- Zr4TaC4 (I4/m), (100) surface, 7.3 Å film: HISS theoretical band-gap energy 0.00 eV
- Cu2 Ni1 Sn4 (C2/m), (0 0 1) surface, 10.3 Å slab: DFT (LDA) theoretical band-gap energy 0.00 eV
- Bi2 Sb1 Te4 (Imma): DFT-HSE06 theoretical band-gap energy 0.00 eV
- Ba2 Pb6 S3 Se5 (I4/mmm): vdW-DF2 theoretical band-gap energy 0.93 eV
- Mo1 Nb2 W1 (Fm-3m), (1 1 0) surface, 4.5 Å slab: DFT-r2SCAN theoretical band-gap energy 0.00 eV
- SnS (P212121), (001) surface, 13.9 Å film: DFT-HSE06 theoretical band-gap energy 1.63 eV; vs experiment: bulk SnS (Pnma): band gap 1.08 eV (300 K, optical absorption)
- MgTiZn2, (110) film, about 9 Å thick: DFT-r2SCAN theoretical band-gap energy 0.00 eV
- As1 La1 S1 (Pnma), (0 1 0) surface, 3.9 Å slab: DFT-r2SCAN theoretical band-gap energy 0.00 eV
- Bi2 Mg3, (0001)-oriented film, ~14 Å thick, outermost Bi replaced by As: HSE12s theoretical band-gap energy 0.67 eV
- Ag1 Hf6 Sb2, (10-10)-oriented film, slab thickness of about 13 Å, indexed in the ordered cell, Hf atoms nearest the surface replaced with Zr: HSEsol theoretical band-gap energy 0.00 eV
- NiSb2 (Pa-3), (001) surface, 6.2 Å film: DFT-r2SCAN theoretical band-gap energy 0.00 eV
- Au13Cu2 (P-1), (110) surface, 7.9 Å film: SG4 theoretical band-gap energy 0.00 eV
- Cu3 Ge2 Sr1 (C2/m), (1 0 0) surface, 7.1 Å slab: DFT-HSE06 theoretical band-gap energy 0.00 eV
- Nb6CP2 (C2/m), (110) surface, 9.5 Å film: DFT-PBEsol theoretical band-gap energy 0.00 eV
- Cd4 S3 Se2 Zn1 (Cm), (0 1 0) surface, 8.2 Å slab: DFT-HSE06 theoretical band-gap energy 2.58 eV
- Mo1 Nb1 Si1 (Pnma): vdW-DF-cx theoretical band-gap energy 0.00 eV